DFT results

With BLYP, we obtain for a substitutional tantalum impurity at the titanium site (Ta(Ti)) (next to 4 Al and 8 Co) in Ti₂NbCo₆Al₃ intermetallic (Pmm2) (1 out of 8) (remark: doubtful: it includes the strain energy of another functional's geometry) a substitution energy of 0.9 eV.
Calculations on Cl substituting for P (site 2 of 7) in TaNbMo5P7 (P3m1) (1 in 21) with HSE06 yield a substitution energy of 2.8 eV.
Calculations on a substitutional phosphorus impurity at the selenium site (P(Se)) (site 2 of 4) in TaMo₄S₆Se₄ (Cm) (1 out of 8) with PET-OMat-S (machine-learned potential) (remark: doubtful: it includes the strain energy of another functional's geometry) yield a substitution energy of 1.1 eV.
Calculations on a substitutional sulfur impurity at the bromine site (S(Br)) in francium manganese bromide FrMnBr₃ (P6₃/mmc) (1 out of 18) with r2SCAN (remark: not the ground state) yield a substitution energy of 1.9 eV.
With MACE-MPA-0 (machine-learned potential), we obtain for N substituting for B (site 1 of 3) in YB4 (P4/mbm) (1 in 32) a substitution energy of 2.1 eV.
With r²SCAN+SOC, we obtain for a substitutional arsenic impurity at the selenium site (As(Se)) (4-fold site) in copper bismuth selenide CuBiSe₂ (Pnma) (1 out of 16) (remark: doubtful: it includes the strain energy of another functional's geometry) a substitution energy of 0.9 eV.
With SevenNet-0 (machine-learned potential), we obtain for a substitutional platinum impurity at the rhodium site (Pt(Rh)) in ScMnRh₂ intermetallic (P4/mmm) (1 out of 16) a substitution energy of -0.3 eV.
Calculations on V substituting for Ti (site 1 of 2) in hexagonal BaTiO3 (P63/mmc) (1 in 6) with PBEsol (remark: doubtful: the cell's symmetry or starting geometry may have kept it from a lower structure) yield a substitution energy of 2.3 eV.
Calculations on Cl substituting for O (site 1 of 9) in La4LuScO9 (Cm) (1 in 18) with MACE-MPA-0 (machine-learned potential) yield a substitution energy of 1.8 eV.
Calculations on a substitutional aluminum impurity at the lead site (Al(Pb)) (next to 3 Se) in PbCdSeTe (P1) (1 out of 9) with rVV10 (remark: doubtful) yield a substitution energy of 0.0 eV.
Calculations on Ge substituting for Si (next to 2 Fe and 7 Zr) in Zr3Fe2Si3 (Cmcm) (1 in 18) with r²SCAN+SOC (remark: doubtful: it includes the strain energy of another functional's geometry) yield a substitution energy of 0.2 eV.
Calculations on a substitutional carbon impurity at the nitrogen site (C(N)) (site 6 of 6) in scandium gallium aluminum nitride Sc₃GaAl₂N₆ (P3m1) (1 out of 18) with PBEsol yield a substitution energy of 4.0 eV.
Calculations on a substitutional titanium impurity at the niobium site (Ti(Nb)) in NbPt₆In intermetallic (P4/mmm) (1 out of 4) with r2SCAN yield a substitution energy of -1.0 eV.
With PBEsol, we obtain for a substitutional strontium impurity at the calcium site (Sr(Ca)) in calcium aluminum oxide Ca₂Al₂O₅ (Ima2) (1 out of 8) a substitution energy of 0.5 eV.
Calculations on a substitutional palladium impurity at the silicon site (Pd(Si)) in Ti₃C₂Si (P6₃/mmc) (1 out of 8) with HSE06 yield a substitution energy of 0.6 eV.
With rev-vdW-DF2, we obtain for a substitutional mercury impurity at the gallium site (Hg(Ga)) in titanium gallium oxide Ti₃Ga₂O (P4₁32) (1 out of 8) (remark: doubtful: it includes the strain energy of another functional's geometry) a substitution energy of 1.1 eV.
Calculations on a substitutional lead impurity at the aluminum site (Pb(Al)) (next to 8 Al and 4 Cu) in CuAl₇ intermetallic (Cm) (1 out of 42) with rMS-RPBEl (remark: doubtful: it includes the strain energy of another functional's geometry) yield a substitution energy of 1.3 eV.
With PBEsol, we obtain for a substitutional titanium impurity at the hafnium site (Ti(Hf)) (site 3 of 5) in Hf₅ZrC₃N₃ (P3m1) (1 out of 15) a substitution energy of 0.4 eV.
Calculations on a substitutional platinum impurity at the iron site (Pt(Fe)) in iron boride Fe₂B (I4/mcm) (1 out of 16) with r2SCAN (remark: doubtful: it includes the strain energy of another functional's geometry) yield a substitution energy of 0.2 eV.
With r²SCAN+SOC, we obtain for a substitutional mercury impurity at the aluminum site (Hg(Al)) in MgZrRhAl intermetallic (F-43m) (1 out of 8) a substitution energy of 1.2 eV.
With HSE06, we obtain for a substitutional calcium impurity at the tin site (Ca(Sn)) in RuSn₂ intermetallic (I4/mcm) (1 out of 16) (remark: doubtful: it includes the strain energy of another functional's geometry) a substitution energy of -0.3 eV.
Calculations on a substitutional beryllium impurity at the nickel site (Be(Ni)) in L12 Ni₃In (1 out of 24) with PBEsol yield a substitution energy of -0.2 eV.
Calculations on a substitutional palladium impurity at the rhodium site (Pd(Rh)) (site 1 of 2) in La₈Rh₅Co intermetallic (I-4) (1 out of 10) with PBEsol yield a substitution energy of -0.2 eV.
With r2SCAN, we obtain for Ga substituting for Al in Al2MnWO8 (Cmmm) (1 in 4) a substitution energy of 3.1 eV.